Simulation summary

We ran PET-MAD-S 1.6 (machine-learned potential) on Ga₂CS (R3m) and found that its shear modulus (Hill average) is 58.46 GPa, its Young's modulus (Hill average) is 145.2 GPa, its elastic constant C11 is 223.0 GPa, its elastic constant C12 is 60.80 GPa, its elastic constant C13 is 35.10 GPa and its elastic constant C33 is 154.0 GPa.
We ran PET-OMat-S (machine-learned potential) on ordered FeSe₀.₅Te₀.₅ (P6̄m2) and found that its shear modulus (Hill average) is 16.38 GPa, its Young's modulus (Hill average) is 45.04 GPa, its elastic constant C11 is 111.1 GPa, its elastic constant C12 is 76.37 GPa, its elastic constant C13 is 40.07 GPa and its elastic constant C33 is 59.29 GPa.
When Y2InAlO6 (R3) is calculated with MACE-MPA-0 (machine-learned potential), the shear modulus (Hill average) is 66.81 GPa, the Young's modulus (Hill average) is 175.7 GPa, the elastic constant C11 is 276.2 GPa, the elastic constant C12 is 139.0 GPa, the elastic constant C13 is 94.88 GPa and the elastic constant C33 is 231.7 GPa.
When Cr₃MnGaAl (P4mm) is calculated with PET-OMat-S (machine-learned potential), the shear modulus (Hill average) is 98.05 GPa, the Young's modulus (Hill average) is 242.3 GPa, the elastic constant C11 is 265.0 GPa, the elastic constant C12 is 100.8 GPa, the elastic constant C13 is 97.49 GPa and the elastic constant C33 is 252.8 GPa.
We ran GFN1-xTB (tight binding) on SnSi3 (Fmm2) and found that its shear modulus (Hill average) is 26.01 GPa, its Young's modulus (Hill average) is 70.03 GPa, its Poisson's ratio (Hill average) is 0.346, its longitudinal speed of sound in a polycrystal is 5.781 km/s, its transverse speed of sound in a polycrystal is 2.803 km/s and its elastic Debye temperature is 318.8 K.
We ran SevenNet-0 (machine-learned potential) on ordered ScTa₀.₅Nb₀.₅O₄ (P2) and found that its shear modulus (Hill average) is 60.66 GPa, its Young's modulus (Hill average) is 162.1 GPa, its highest zone-centre vibration of the computed cell is 781.5 cm⁻¹, its energy of mixing from ScNbO4 and ScTaO4 in the P2/c structure is -0.273 meV/atom, its Poisson's ratio (Hill average) is 0.336 and its longitudinal speed of sound in a polycrystal is 6.595 km/s.
We ran rigid-ion Morse (force field) on ordered Mg₁.₅Zn₀.₅SnO₄ (Pm) and found that its shear modulus (Hill average) is 56.73 GPa, its Young's modulus (Hill average) is 149.9 GPa, its highest zone-centre vibration of the computed cell is 795.9 cm⁻¹, its energy of mixing from Mg2SnO4 and Zn2SnO4 in the Pbam structure is 2.203 meV/atom, its Poisson's ratio (Hill average) is 0.322 and its longitudinal speed of sound in a polycrystal is 6.334 km/s.
When Ta₃Hf₂C₅ (Cm) is calculated with MACE-MPA-0 (machine-learned potential), the shear modulus (Hill average) is 49.66 GPa, the Young's modulus (Hill average) is 139.3 GPa, the highest zone-centre vibration of the computed cell is 574.1 cm⁻¹, the Poisson's ratio (Hill average) is 0.402, the longitudinal speed of sound in a polycrystal is 4.842 km/s and the transverse speed of sound in a polycrystal is 1.957 km/s.
We ran SevenNet-l3i5 (machine-learned potential) on HfW₂GeO₈ (Immm) (remark: doubtful: it relaxed to a cell whose proportions differ from the given one's by over 8%) and found that its shear modulus (Hill average) is 70.62 GPa, its Young's modulus (Hill average) is 191.1 GPa and its highest zone-centre vibration of the computed cell is 786.1 cm⁻¹.
When ordered Mg₀.₅Zn₀.₅In₀.₅Al₁.₅O₄ (Cm) is calculated with MACE-MPA-0 (machine-learned potential), the shear modulus (Hill average) is 69.95 GPa, the Young's modulus (Hill average) is 184.9 GPa, the highest zone-centre vibration of the computed cell is 672.3 cm⁻¹, the energy of mixing from Mg2InAl3O8 and Zn2InAl3O8 in the Cm structure is -1.053 meV/atom, the Poisson's ratio (Hill average) is 0.321 and the longitudinal speed of sound in a polycrystal is 7.638 km/s.
When GaAl₂As₂P (Cm) is calculated with GFN1-xTB (tight binding), the shear modulus (Hill average) is 32.53 GPa, the Young's modulus (Hill average) is 83.69 GPa, the highest zone-centre vibration of the computed cell is 394.3 cm⁻¹ and the energy of mixing from GaAl2P3 and GaAl2As3 in the Imm2 structure is -22.82 meV/atom.
We ran PET-MAD-S 1.6 (machine-learned potential) on ordered ZnSe₀.₇₅Te₀.₂₅ (Amm2) and found that its shear modulus (Hill average) is 28.13 GPa, its Young's modulus (Hill average) is 72.29 GPa, its Poisson's ratio (Hill average) is 0.285, its longitudinal speed of sound in a polycrystal is 4.170 km/s, its transverse speed of sound in a polycrystal is 2.286 km/s and its elastic Debye temperature is 262.6 K.
When Bi2Sb2Se3Te2S (Cm) is calculated with PET-MAD-S 1.6+D3(BJ) (machine-learned potential), the shear modulus (Hill average) is 16.12 GPa, the Young's modulus (Hill average) is 40.13 GPa, the highest zone-centre vibration of the computed cell is 196.1 cm⁻¹ and the energy of mixing from Bi2Sb2Se3Te3 and Bi2Sb2Se3S3 in the Cm structure is 18.45 meV/atom.
We ran DFT-PBE on Pt5Rh3 (I4/mmm) and found that its shear modulus (Hill average) is 93.96 GPa, its Young's modulus (Hill average) is 250.7 GPa, its Poisson's ratio (Hill average) is 0.334, its longitudinal speed of sound in a polycrystal is 4.613 km/s, its transverse speed of sound in a polycrystal is 2.303 km/s and its elastic Debye temperature is 311.6 K.
When SbVTe₄ (Pmn2₁) is calculated with PET-OMAD-S (machine-learned potential), the shear modulus (Hill average) is 9.65 GPa and the Young's modulus (Hill average) is 25.73 GPa.
When TaWMo₂ (Fm3̄m) is calculated with PET-OMAD-S (machine-learned potential), the shear modulus (Hill average) is 93.85 GPa, the Young's modulus (Hill average) is 250.5 GPa, the elastic constant C11 is 412.8 GPa, the elastic constant C12 is 172.6 GPa and the elastic constant C44 is 79.52 GPa.
When ordered Sc₀.₅In₀.₅N (P4/mmm) is calculated with DFT-PBE, the shear modulus (Hill average) is 111.4 GPa, the Young's modulus (Hill average) is 276.5 GPa, the elastic constant C11 is 354.5 GPa, the elastic constant C12 is 67.29 GPa, the elastic constant C13 is 120.1 GPa and the elastic constant C33 is 275.3 GPa.
We ran SevenNet-0 (machine-learned potential) on ordered Ge₀.₅Si₀.₅O₂ (P2₁) and found that its shear modulus (Hill average) is 28.55 GPa, its Young's modulus (Hill average) is 51.50 GPa, its Poisson's ratio (Hill average) is -0.098, its longitudinal speed of sound in a polycrystal is 4.221 km/s, its transverse speed of sound in a polycrystal is 3.115 km/s and its elastic Debye temperature is 400.6 K.
We ran SevenNet-l3i5 (machine-learned potential) on ordered NiGe₀.₅Si₀.₅ (P2₁/m) and found that its shear modulus (Hill average) is 45.66 GPa and its Young's modulus (Hill average) is 125.3 GPa.
We ran DFT-PBE on ordered Sr₀.₅Ca₁.₅HgSn (P4̄m2) and found that its shear modulus (Hill average) is 26.36 GPa, its Young's modulus (Hill average) is 63.31 GPa, its highest zone-centre vibration of the computed cell is 175.6 cm⁻¹, its energy of mixing from Sr2HgSn and Ca2HgSn in the Fm-3m structure is 6.282 meV/atom, its Poisson's ratio (Hill average) is 0.201 and its longitudinal speed of sound in a polycrystal is 3.448 km/s.
We ran EAM (force field) on W₄Ta₃Mo (Pm) and found that its shear modulus (Hill average) is 114.7 GPa, its Young's modulus (Hill average) is 299.4 GPa, its highest zone-centre vibration of the computed cell is 303.5 cm⁻¹, its energy of mixing from WMo and WTa in the Ama2 structure is -16.67 meV/atom, its Poisson's ratio (Hill average) is 0.306 and its longitudinal speed of sound in a polycrystal is 4.931 km/s.
We ran MACE-MPA-0 (machine-learned potential) on Co₄CuSi₇ (P4̄3m) and found that its shear modulus (Hill average) is 44.75 GPa, its Young's modulus (Hill average) is 123.6 GPa, its highest zone-centre vibration of the computed cell is 347.6 cm⁻¹ and its energy of mixing from CoSi2 and CoCu2 in the Fm-3m structure is -34.32 meV/atom.
We ran MACE-MPA-0 (machine-learned potential) on MgCd₂ZnSO₃ (Pm) and found that its shear modulus (Hill average) is 17.58 GPa, its Young's modulus (Hill average) is 47.21 GPa, its highest zone-centre vibration of the computed cell is 486.0 cm⁻¹, its energy of mixing from MgCd2ZnO4 and MgCd2ZnS4 in the Amm2 structure is 79.98 meV/atom, its Poisson's ratio (Hill average) is 0.343 and its longitudinal speed of sound in a polycrystal is 3.917 km/s.
When SrCaCd4Sb4 (C2/m) is calculated with MACE-MPA-0 (machine-learned potential), the shear modulus (Hill average) is 13.29 GPa, the Young's modulus (Hill average) is 35.77 GPa, the highest zone-centre vibration of the computed cell is 138.5 cm⁻¹, the energy of mixing from CaCd2Sb2 and SrCd2Sb2 in the P-3m1 structure is 2.912 meV/atom, the Poisson's ratio (Hill average) is 0.346 and the longitudinal speed of sound in a polycrystal is 3.122 km/s.